DFT results

* monoclinic HfO2 (space group P21/c), Se on O's site, on the O site with 3 Hf neighbours at a mean 2.08 Å, net spin 0 μB at charge +2 and 1 μB at charge +1: DD-r²SCAN (remark: it has rearranged away from the named sites; a lower electronic state was found; one charge is never the lowest (negative U); such values missed their lab check) vertical photoluminescence energy for electron capture at charge +2 1.51 eV, vertical photoionisation energy for electron release from charge state +1 5.72 eV
* native oxide of Co metal (wurtzite CoO(0001) model, 5.7 bridging OH groups per nm²), bis(ethylcyclopentadienyl)ruthenium adsorbed on a full inhibitor layer of aniline (bound by aniline + OH* → C6H6N* + H2O; 3.6 per nm²), surface cell area 1.40 nm²: transition-state theory on HSE06-D3(BJ)//r²SCAN+rVV10 (remark: not checked against measurements; with estimated vibrations) Arrhenius activation energy for molecular desorption (250 °C) 0.75 eV, log10 k_des (k_des in s⁻¹) for desorption of the intact molecule at 150 °C 9.3, log10 k_des (k_des in s⁻¹) for desorption of the intact molecule at 250 °C 11.1, log10 k_des (k_des in s⁻¹) for desorption of the intact molecule at 350 °C 12.2
* Si3N4(0001) (β phase, NH2: 6.0 nm⁻², NH: 6.0 nm⁻²), C atom (in C3H9AlNO; bonded to 3 H and C; one of 2 alike) of the adsorbed product of the step N-AlMe(OiPr)* + NH3 → N-Al(NH2)(OiPr)* + CH4 (earlier: AlMe2(OiPr) monomer binds at N-H and loses Me as CH4), θ = 0.67 nm⁻²: r²SCAN on r²SCAN+rVV10 geometries (remark: the product may have lower forms) ground-state Bader charge of C -0.07 e, atoms-in-molecules (AIM) charge on C with the core vacancy present and its charge counted -1.12 e, ΔN_Bader of the adsorbate (core-hole state minus ground state, overestimates charge transfer) 0.10, CLS_max − CLS_min for C 1s over like atoms (initial state) 0.10 eV
* α-Al2O3 (space group R-3c), interstitial O, net spin 0 μB at charge 0 and 1 μB at charge -1: DD-r²SCAN (remark: a lower electronic state was found; one charge is never the lowest (negative U); from an extrapolated curve; such barriers missed their lab check, and real ones can be far lower) classical barrier for electron capture at charge state 0 (configuration-coordinate diagram) 0.01 eV, Marcus-theory energy barrier to electron capture, initial charge 0 0.00 eV, Marcus hole-capture barrier, q = -1 0.14 eV
* (11-20) face of alpha-AlF3, reaction Al* + 3 F* + 3 SiH4(g) → Al vacancy + AlH3(g) + 3 SiH3F(g) at a top Al atom (originally bonded to 5 F), 1.39 nm² supercell: HSE06-D3(BJ)//r²SCAN+rVV10 (remark: r2SCAN+rVV10 missed its lab check on which materials etch) energy of the overall reaction per atom removed 5.73 eV
* the gas-phase reaction Al(CH3CH(CH2)CH3)2(N(CH3)2) → Al(CH3CH(CH2)CH3)2 + N(CH3)2: CCSD(T)//PBE0-D3(BJ) (remark: not checked against measurements) ΔH_298K of reaction 402.3 kJ/mol
* Pca2₁ Hf0.5Zr0.5O2 with 12.5% Nd on cation sites, compensated by vacancies on 3.12% of O sites, zero stress, one Hf14Zr14Nd4O62 special quasirandom structure (SQS): r²SCAN+rVV10 average effective coordination number of Nd 6.8, mean Nd bond length 2.366 angstrom, average effective coordination number of Hf 6.5, mean Hf bond length 2.124 angstrom, average effective coordination number of Zr 6.5, mean Zr bond length 2.144 angstrom
* gaseous AuBr3⁺, doublet, rearranged, cation of: gold tribromide: ωB97X-D3(BJ) harmonic normal-mode frequency no. 1 of 6 counted from the lowest 37 1/cm, harmonic normal-mode frequency no. 2 of 6 counted from the lowest 49 1/cm, harmonic normal-mode frequency no. 3 of 6 counted from the lowest 82 1/cm, harmonic normal-mode frequency no. 4 of 6 counted from the lowest 190 1/cm, harmonic normal-mode frequency no. 5 of 6 counted from the lowest 246 1/cm, harmonic normal-mode frequency no. 6 of 6 counted from the lowest 337 1/cm
* gaseous AlBr: PBE0-D3(BJ) magnitude of the dipole moment 1.69 D, energy of the highest occupied molecular orbital -6.93 eV, calculated H-L gap 5.15 eV, zero-point energy (ZPE) 2.2 kJ/mol, S° at T = 298 K 240 J/(mol K), wavenumber of the strongest IR-active mode in the harmonic approximation 369 1/cm
* a-SiO2 with a surface OH coverage of 4.1 per nm², reaction O-H* + Ru(EtCp)2 → O-Ru(EtCp)* + EtCpH (Ru(EtCp)2 = bis(ethylcyclopentadienyl)ruthenium) at a full inhibitor layer of tris(dimethylamino)(methyl)silane (bound by SiMe(NMe2)3 + H* → SiC5H15N2* + C2H7N; 1.4 per nm²), surface cell area 1.45 nm²: ωB97M-V//r²SCAN+rVV10 (remark: not checked against measurements; one patch of a glass that a learned potential made; the slab has a lower form) transition-state energy referenced to the reactants at infinite separation 1.69 eV, activation barrier relative to the adsorbed state 2.71 eV, reaction energy from the separated reactants to the adsorbed products 0.63 eV, reaction energy to the fully separated products, referenced to the separated reactants 2.25 eV
* N on O's site in amorphous In-Ga-Zn oxide (In:Ga:Zn = 2:1:2), at an O site originally bonded to Ga at 1.82 Å, In at 2.17 Å, In at 2.27 Å, In at 2.31 Å: HISS (remark: a learned potential made the glass; not checked against measurements, and a related check on crystals missed; one site in one model) V_O filling energy per ½N2 (charge 0 vacant, -1 occupied, ε_F at the CBM, negative if energy is released) -0.97 eV, V_O filling energy per ½N2 (charge +2 vacant, -1 occupied, ε_F at the CBM, negative if energy is released) -1.56 eV
* N_O defect in amorphous InGaZnO4 with a low mass density of 4.75 g cm⁻³, Fermi level at the conduction band edge, reference states ½N2 and ½O2, oxygen site with original nearest neighbors Ga (1.82 Å) and In (2.06, 2.11 Å): r2SCAN meta-GGA (remark: a learned potential made the glass; not checked against measurements, and a related check on crystals missed; one site in one model) charged-state formation energy (q = +1) 5.52 eV, charged-state formation energy (q = -1) 4.55 eV
* N_Te substitution with a neighbouring V_Te on the far side of free-standing 1L 2H-MoTe2: r²SCAN+rVV10 (remark: such values missed their lab check) transition level ε(-1/-2) measured from the VBM 1.79 eV, transition level ε(-1/-2) measured down from the CBM -0.61 eV, Fermi-level position of the -1/-2 charge-state transition, with the vacuum level as zero -3.29 eV
* reaction Rh(cod)(Cp)* + O* → Rh(cyclo[CH2CH2CHCHCH2CHCHCH])(Cp)* + OH* on Rh(111), cod: 1,5-cyclooctadiene: r²SCAN+rVV10//rev-vdW-DF2 (remark: this method puts whole depositions too far uphill; a bond is so stretched that an adsorbate may be little more than its pieces; the slab's lower magnetic state isn't used) reaction energy with each species adsorbed separately -1.53 eV
* NbNi3 (space group Pmmn, #59), r2SCAN-relaxed structure, a < c < b: GGA-PBEsol a-axis ρ₀λ figure of merit in the constant-mean-free-path approximation 11.6 ×10⁻¹⁶ Ω m², ρ₀λ product along b (constant mean free path approximation) 10.4 ×10⁻¹⁶ Ω m², ρλ along the c axis at constant λ 22.0 ×10⁻¹⁶ Ω m², ratio λ/⟨σ⟩ of mean free path to direction-averaged conductivity (constant λ) 13.2 ×10⁻¹⁶ Ω m²
* In4AsP3 (space group P-43m), F on P's site, an ordered alloy, in the growth that favours it most, with chemical potentials relative to the elements of -3.79 eV for F and -0.7 eV for P: r²SCAN+rVV10 with HSE06 band edges (remark: not checked against measurements) defect formation energy ΔH_D,q (q = +2, E_F = E_V) 0.44 eV, defect formation energy ΔH_D,q (q = +1, E_F = E_V) 1.12 eV, defect formation energy ΔH_D,q (q = 0, E_F = E_V) 1.28 eV, defect formation energy ΔH_D,q (q = -1, E_F = E_V) 3.10 eV, defect formation energy ΔH_D,q (q = -2, E_F = E_V) 4.48 eV, defect formation enthalpy with the Fermi energy at midgap 1.28 eV
* hydroxylated m-ZrO2(-111) with 4.5 bridging OH/nm², reaction O-H* + Ru(EtCp)2 → O-Ru(EtCp)* + EtCpH (Ru(EtCp)2 = bis(ethylcyclopentadienyl)ruthenium) at a full inhibitor layer of aniline (bound by aniline + OH* → C6H6N* + H2O; 2.3 per nm²), surface cell area 1.33 nm²: r²SCAN+rVV10 (remark: not checked against measurements; from a constrained structure, not a true saddle) transition-state energy referenced to the reactants at infinite separation 1.02 eV, activation barrier relative to the adsorbed state 2.04 eV, shift of the transition-state energy by the inhibitor, inhibited less uninhibited surface, each at its best site 0.24 eV
* the gas-phase dissociative ionization e⁻ + SOBr2 → SOBr⁺ + Br + 2 e⁻: ωB97M-V//ωB97X-D3(BJ) (remark: not checked against measurements) 0 K thermochemical limit for the reaction 10.88 eV
* interstitial Mn inside the layer in free-standing monolayer 2H-WS2: HSE06 hybrid DFT (remark: the same atoms are lower as another defect; such sites, shapes and spins missed their lab check) Q_B(Mn) at q = -1 0.91 e, d(Mn–W) to the nearest neighbour at q = -2 2.16 angstrom, Q_B(Mn) at q = -2 0.74 e
* Pca2₁ ZrO2 with 3.12% Mg on cation sites, compensated by vacancies on 1.56% of O sites, film constrained in plane to the (001) net of the polar phase, biaxially strained by -1%, own lowest-energy orientation, alloy modeled by one Zr31MgO63 SQS: r²SCAN+rVV10 (remark: not checked against measurements) smallest pseudocubic lattice constant 5.008 angstrom, intermediate pseudo-cubic cell parameter 5.126 angstrom, largest of the three pseudocubic cell lengths 5.209 angstrom
* gas-phase dissociative ionization e⁻ + NEtMe → MeN=CH2⁺ + CH3 + 2 e⁻, parent molecule: ethylmethylaminyl radical: ωB97M-V//ωB97X-D3(BJ) (remark: not checked against measurements) 0 K thermochemical limit for the reaction 10.02 eV
* non-crystalline In-Zn oxide of metal composition In:Zn = 1:1, In atom (with a share of the trapped electrons; neighbours O at 2.07, 2.22, 2.23 and 2.27 Å; nearest metal Zn at 2.80 Å; 3.29 Å from the defect) at interstitial H (charge -1; as a hydroxyl; nearest metals In at 2.6 Å, In at 2.7 Å, In at 2.7 Å, Zn at 2.9 Å and Zn at 3.1 Å): r2SCAN meta-GGA (remark: not checked against measurements; a learned potential made the glass; metals trap two of the electrons, and in HSE06 such forms are almost never as stable as charge +1; includes a lasting rearrangement of the glass; without the cell's charged background, about 0.2 eV higher per unit of positive charge; with the core hole its sign may differ) initial-state In 1s core-level binding energy shift relative to the In average in the defect-free film 0.40 eV, initial-state In 1s core-level binding energy shift relative to the same atom in the defect-free structure 0.54 eV
* the aqueous cleavage of the B-O bond of B(OH)2-OSi(OH)3 (a cluster model of borosilicate glass) by H2F3⁻, 3 further explicit waters, etchant at 1 mol/L, associative path: LC-ωPBE-D3(BJ)/SMD//B3LYP-D4 (remark: this method missed its lab check; the change with temperature is unreliable) decadic logarithm of the Eyring–Polanyi rate per bond in s⁻¹ at 80 °C with etchant at 1 mol dm⁻³ 4.8
* free-standing 2H-MoS2 monolayer containing Hf_Mo beside V_S: r²SCAN+rVV10 (remark: a lower bound, as the guest's own compounds aren't counted; not checked against measurements) E_form (neutral, Mo-rich, hcp Hf reservoir) 0.94 eV, E_form (neutral, S-rich, hcp Hf reservoir) -0.45 eV